Calculated properties

With DFT (LDA), we obtain for tetragonal (P42/nmc) ZrO2 with Se on 3.12% of the anion sites (σ = 0, Zr32O62Se2 supercell) (remark: not checked against measurements; the tetragonal cell is distorted, and is tetragonal only on average) a smallest of the three pseudocubic lattice parameters of 5.089 angstrom, a bpc (apc ≤ bpc ≤ cpc) of 5.103 angstrom and a longest pseudocubic lattice parameter of 5.204 angstrom.
With rev-vdW-DF2, we obtain for CH3CNHCH3 adsorbed on Co/Si-terminated CoSi2(110) (remark: this method missed its lab check) a ΔE_form with CH4, NH3 and H2 gases as the energy reference of 2.18 eV.
Calculations on the reaction NH3 → NH2* + H* (dissociative adsorption) on bare Ta(110) surface (1.23 nm² simulation cell) with rev-vdW-DF2//r²SCAN+rVV10 (remark: not checked against measurements) yield an energy of adsorption before reaction, with negative values for bound states of -1.06 eV and an energy change on going from the separated reactants to the product of -2.35 eV.
Calculations on interstitial hydrogen close to the interface of SiO2 with the (001) face of silicon (model 3) (distance 1.3 Å into a-SiO2 from interface 1, bonding: 1 Si (charge +1), 1 Si (charge -1), EF = VBM of Si, referenced to H2 molecules) with DFT (r2SCAN) (remark: one site in one model; its rebonding leaves an atom further out short of a bond; not checked against measurements) yield a defect formation energy in charge state -1 of 1.82 eV.
With r²SCAN+rVV10, we obtain for initially bare rutile GeO2(110), after replacing 3.7 O per nm² by 2 Br each (1.07 nm² cell) (remark: a rebuilt layer, which a real surface needn't reach; sensitive to the slab's thickness; this coverage is unstable against its neighbours, or a lower structure was missed) an initial-state mean Bader charge of the surface germanium atoms that go on to bond 1 added Br of 2.54 e, a mean net atomic charge (Bader) after modification, surface Ge with 1 added Br neighbors of 2.34 e, a dbb(Ge–O), mean over intact back bonds, before modification, surface Ge bonded to 1 added Br of 1.917 angstrom and an avg. Ge-O back bond length, modified surface, intact bonds, surface Ge with 1 added Br of 1.894 angstrom.
Calculations on a C atom (in C11H10Co2O5; bonded to H, C and 2 Co) of the adsorbed product of the step CCTBA → CO* + C11H10Co2O5* (CCTBA dissociates at its Co-C bond) on bare Ir(111) (coverage 0.98 per nm²) with r²SCAN ΔSCF on r²SCAN+rVV10 geometries (remark: not checked against measurements; the product may have lower forms; a charge-transfer final state, so the main line may lie higher) yield a core-level C 1s binding-energy shift (relative to C bonded to H, C and 2 Co in gaseous CCTBA, after adding the adsorbate-free surface's work function) of -1.27 eV and a final-state (screening) part of the C 1s shift (relative to C bonded to H, C and 2 Co in gaseous CCTBA, after adding the adsorbate-free surface's work function) of -1.96 eV.
Calculations on the band of the bend of OH bonded to two Zn (one mode per cell) at the reacting site before the step O-H* + MoO2Cl2 → O-MoO2Cl* + HCl on amorphous InGaZnO4 with 6.9 OH per nm² (1.2 nm² cell) with r²SCAN+rVV10 (remark: such values missed their lab check in r2SCAN+rVV10; one small patch, and a learned potential made the glass) yield a harmonic frequency of 766 cm-1 and an ω_harm (D in place of H) of 567 cm-1.
Calculations on gaseous GeCl2(NEtMe) (name: dichloro(ethylmethylamido)germanium) with CCSD(T)//ωB97X-D3(BJ) (remark: not checked against measurements) yield a vertical ionisation energy (VIE) of 8.14 eV, an E(neutral) − E(anion) with both at the neutral equilibrium geometry of 2.19 eV, an electron affinity (adiabatic) of 3.05 eV and a vertical photodetachment energy of the anion of 3.91 eV.
With PBEsol ΔSCF on r²SCAN geometries, we obtain for a Ti atom (bonded to 6 N at 1.78 to 2.40 Å; bonded to the added N; in the electrode's outer plane) at N on O's site (2.0 Å into the amorphous ZrO2 from the electrode's outer plane) in a stack of TiN(001)–amorphous ZrO2–TiN(001) junction with O added at an areal density of 5.2 nm⁻² (remark: atoms' shifts narrowly missed their lab check; one small model of the interface) a XPS binding-energy shift of Ti 2p from the same atom's defect-free value of -0.43 eV, a Ti 2p initial-state shift referenced to the same atom without the defect of -0.84 eV and a final-state contribution to the Ti 2p core-level shift relative to the same atom without the defect of 0.41 eV.
Calculations on (Hf, C)-codoped rock-salt Al0.67Sc0.33N with 8.33% of the cations replaced by Hf and 8.33% of the anions by C (zero external stress, random alloy modelled by one Al28Sc16Hf4C4N44 SQS) with r²SCAN+rVV10 yield a mean net Bader charge of Al of 2.51 e, a mean net Bader charge of Sc of 1.88 e, a mean net Bader charge of Hf of 2.29 e, a mean net Bader charge of N of -2.26 e and a mean net Bader charge of C of -2.56 e.
Calculations on a hafnium-on-aluminum substitution adjacent to an yttrium-on-aluminum substitution (HfAl–YAl) in α-aluminum oxide (space group R-3c, No. 167) (charge 0, spin 1/2, about C3 symmetry, nucleus: O with 3 Al at 1.81 to 1.96 Å and 1 Y at 2.09 Å, 4.05 Å from the atom with the most spin, mean of 3 alike) with PBEsol on HSE06 geometries yield an a_iso(¹⁷O) of -1.06 MHz, a ¹⁷O dipolar hyperfine coupling T (A∥ = a_iso + 2T) of -1.01 MHz, a ¹⁷O nuclear quadrupole coupling e²Qq/h of 3.22 MHz and a Voronoi spin population of the atom of 0.009 electrons.
With rev-vdW-DF2, we obtain for WSSe bilayer halfway between AbA BcB and AbA CaC stacking, lower layer S-W-Se and upper layer Se-W-S from the bottom (out-of-plane pressure of 8 GPa, stacking labeled bottom to top, anions in uppercase) (remark: not checked against measurements; sensitive to the choice of valence shells) a ΔH relative to AbA BcB of 60.59 meV per unit cell and an interlayer distance between facing atomic planes of 2.816 angstrom.
With r²SCAN+rVV10//rev-vdW-DF2, we obtain for the reaction Al(N(CH3)2)(acac)* → Al(acac)* + N(CH3)2* on Al-terminated Ni2Al3(10-11) (acac: acetylacetonate) (remark: this method puts whole depositions too far uphill) a reaction energy E_rxn, non-interacting separate adsorbates of 0.34 eV.
Calculations on a lanthanum-on-hafnium substitution adjacent to copper at an interstitial site (La_Hf–Cu_i) in baddeleyite-type hafnia (overall spin moment 1 μB when the defect charge is +1, 0 μB when it is 0) with hybrid DFT (HSE06) (remark: one vibration describes it poorly; such barriers missed their lab check, and real ones can be far lower) yield a classical activation energy for electron capture at charge +1, from the CC diagram of 1.27 eV and an electron capture barrier from Marcus theory (initial charge state +1) of 0.32 eV.
Calculations on aqueous [Ir(C3H4N2)(H2O)5]³⁺ (octahedral, singlet, ligand bound by 1 ring N, protonated at ring N; ligand, in any protonation state: pyrazole) with ωB97M-V/SMD//B3LYP-D4 with no outer waters yield a HOMO level of -9.767 eV, an energy of the lowest unoccupied molecular orbital (which may be diffuse) of 0.202 eV, a continuum solvation energy of -1866.8 kJ/mol and a dipole moment (origin at the center of mass) of 11.08 D.
Calculations on the band of the skeletal bend at Si bonded to three C and O (mixed with the antisymmetric Ga-O stretch of O bonded to two Ga and Si; skeletal bend at N bonded to two C and two Ga; one mode per cell) at the reacting site after the step SiMe3(NMe2) → SiMe3* + NMe2* on bare (010) surface of β-Ga2O3 (slab model with a cell area of 1.4 nm²) with rev-vdW-DF2 (remark: such values missed their lab check in r2SCAN+rVV10; the product may have lower forms) yield a harmonic frequency of 474 cm-1.